Calculated properties

* ScGe2TaO8 in No. 82, neutral Ge vacancy defect (site 2 of 2), 24-atom supercell, referenced to the pure elements: LDA (remark: doubtful: it includes the strain energy of another functional's geometry) formation energy E_f 11.80 eV
* Pd2CuSn in No. 123, neutral Cu vacancy defect, 32-atom supercell, referenced to the pure elements: HSE06 (remark: doubtful: it includes the strain energy of another functional's geometry) formation energy E_f 0.63 eV
* Sr2TaNbO6 in P4/mmm, neutral Ta interstitial, 30-atom cell, from the pure elements: HSE06 (remark: doubtful: it includes the strain energy of another functional's geometry) formation energy E_f 7.97 eV
* IrCo6Ni in No. 187, neutral Co vacancy defect (site 1 of 2), 24-atom supercell, referenced to the pure elements: r2SCAN formation energy E_f 1.85 eV
* Ba3SrMg4 in P4/mmm, neutral Ba vacancy (14-fold site), 32-atom cell, from the pure elements: TM (remark: doubtful: it includes the strain energy of another functional's geometry) formation energy E_f 1.95 eV
* Hg6SeTe5 in No. 6, neutral interstitial H, 24-atom supercell, referenced to the pure elements: PET-MAD-S 1.6 (machine-learned potential) formation energy E_f 0.57 eV
* Fe3Pt13 in No. 38, neutral Pt vacancy defect (site 1 of 7), Fe-rich case, periodic cell with 32 atoms: PBEsol formation energy E_f 1.25 eV
* 211 MAX phase Ta2AlC, neutral interstitial H, 32-atom supercell, referenced to the pure elements: revTPSS (remark: doubtful: it includes the strain energy of another functional's geometry) formation energy E_f 0.45 eV
* MgPd2Cu in No. 123, neutral interstitial C, 32-atom supercell, referenced to the pure elements: HSE06 (remark: doubtful: it includes the strain energy of another functional's geometry) formation energy E_f 2.51 eV
* Y5Sc3Sb8 in No. 166, neutral Sc-on-Y antisite defect (site 1 of 3), 32-atom supercell, referenced to the pure elements: r2SCAN formation energy E_f 0.48 eV
* Sc4AuZnGa2 in No. 166, neutral Sc vacancy defect (next to 3 Au, 4 Ga and 1 Zn), 32-atom supercell, referenced to the pure elements: r2SCAN+D3(BJ)+SOC formation energy E_f 2.07 eV
* Ga7AlSe5S3 in P3m1, neutral Se vacancy (site 1 of 5), 48-atom cell, from the pure elements: HSE06+D3(BJ) (remark: doubtful: it includes the strain energy of another functional's geometry) formation energy E_f 3.77 eV
* PbC2N2S2 in No. 15, neutral N-on-S antisite defect, 28-atom supercell, referenced to the pure elements: SevenNet-l3i5 (machine-learned potential) formation energy E_f 1.41 eV
* Zn8SSe4Te3 in Pm, neutral Te vacancy (site 2 of 3), 32-atom cell, from the pure elements: MACE-MPA-0+D3(BJ) (machine-learned potential) formation energy E_f 2.93 eV
* Y6RhIn2 in No. 189, neutral In-on-Y antisite defect (14-fold site), 27-atom supercell, referenced to the pure elements: HSE06 (remark: doubtful: it includes the strain energy of another functional's geometry) formation energy E_f -0.65 eV
* ordered In0.5Ga0.5As0.25Sb0.75 in No. 6, neutral As self-interstitial, 32-atom supercell, referenced to the pure elements: PBEsol (remark: doubtful) formation energy E_f 1.33 eV